Simulation summary

Calculations on Fe2IrZn (No. 65) (spins up-up-down) with rMS-RPBEl yield a magnetization M of 0.5 μB/atom.
With LDA (VWN), we obtain for Co5Cu2Ru (No. 71) (+1.5% shear strain between [001] and [100]) a magnetization M of 1.0 μB/atom.
With sX-LDA, we obtain for ordered Hf0.5Ti0.5Cl3 (No. 225) a magnetization M of 0.2 μB/atom.
Calculations on Ag3CuRu2 (No. 38) (+1.5% biaxial strain in the (001) plane, other dimensions held) with DFT-LDA yield a magnetization M of 0.2 μB/atom.
Calculations on CoCuPt4Ru2 (No. 123) (-1.5% biaxial strain in the (001) plane) with r2SCAN meta-GGA yield a magnetization M of 0.7 μB/atom.
Calculations on Br2Cl4KMoRb (No. 5) (-2.4% uniaxial strain along [001]) with HSE06 hybrid DFT yield a magnetization M of 0.2 μB/atom.
Calculations on Ge2Mn2Np (No. 139) with DFT-LDA (remark: not the ground state) yield a magnetization M of 1.4 μB/atom.
Calculations on Ni5Pt2Ru2 (No. 12) with r2SCAN meta-GGA yield a magnetization M of 0.6 μB/atom.
With HSE06 hybrid DFT, we obtain for NbO8Ti2V (No. 10) (+1.5% biaxial strain in the (001) plane, other dimensions held) a magnetization M of 0.2 μB/atom.
With WC, we obtain for LiNi3 (No. 25) a magnetization M of 0.3 μB/atom.
Calculations on ErZrCo2 (Fm-3m) (+3% biaxial strain in the (110) plane) with DFT (PBEsol) yield a magnetization M of 0.9 μB/atom.
Calculations on H6KMnNa (No. 216) with DFT (PBEsol) yield a magnetization M of 0.3 μB/atom.
With optB86b-vdW, we obtain for ReS3SeW (No. 156) a magnetization M of 0.1 μB/atom.
With r2SCAN meta-GGA, we obtain for MnCo3Ga2 (P-3m1) (+2.4% uniaxial strain along [1-100]) a magnetization M of 0.8 μB/atom.
With DFT (PBEsol), we obtain for Ir2Co5 (R-3m) (+2.25% biaxial strain in the (0001) plane) a magnetization M of 1.3 μB/atom.
Calculations on Ba2N2Ni (No. 139) with optB88-vdW yield a magnetization M of 0.4 μB/atom.
With rMS-RPBEl, we obtain for Ba2Ni3O2Sb2 (No. 139) (remark: doubtful) a magnetization M of 0.1 μB/atom.
Calculations on Sr3MgFe2O9 (P-3m1) (-4.5% biaxial strain in the (0001) plane, other dimensions held) with PBEsol+U yield a magnetization M of 0.0 μB/atom.
With DFT-LDA, we obtain for B2CNi2U (No. 139) (+2.25% uniaxial strain along [110]) a magnetization M of 0.0 μB/atom.
With r2SCAN+rVV10, we obtain for FeMnO7Sr3 (No. 107) a magnetization M of 0.6 μB/atom.
Calculations on ErRbS2 (No. 166) with r2SCAN meta-GGA yield a magnetization M of 0.8 μB/atom.
Calculations on AgF6Ti (No. 2) with DFT (PBEsol) yield a magnetization M of 0.1 μB/atom.
With r2SCAN meta-GGA, we obtain for ClCs2CuI5Mn (No. 42) (spins 120° spiral) a magnetization M of 0.0 μB/atom.
With DFT-LDA, we obtain for CoCu2PbSe4 (No. 121) a magnetization M of 0.3 μB/atom.
With DFT (PBEsol), we obtain for Mn2Pt (No. 164) (at 20 GPa) a magnetization M of 1.9 μB/atom.
With DFT-LDA, we obtain for NiP2U (No. 129) (+0.5% biaxial strain in the (001) plane) a magnetization M of 0.2 μB/atom.
Calculations on Co3Ni5 (No. 119) with HSE06 hybrid DFT yield a magnetization M of 1.2 μB/atom.
With HISS, we obtain for Cd5Sc4Ti (No. 123) (-1% biaxial strain in the (110) plane) a magnetization M of 0.1 μB/atom.
With DFT-LDA, we obtain for NpSi2 (No. 15) (+3% biaxial strain in the (001) plane) a magnetization M of 0.0 μB/atom.
With HSE06 hybrid DFT, we obtain for CrPt6W (No. 25) a magnetization M of 0.0 μB/atom.
With BEEF-vdW, we obtain for B4Co3Fe4Pd (No. 38) (+1.8% shear strain between [100] and [010]) a magnetization M of 0.9 μB/atom.
With rSCAN, we obtain for LaCrC2 (Amm2) (at 4 GPa) a magnetization M of 0.4 μB/atom.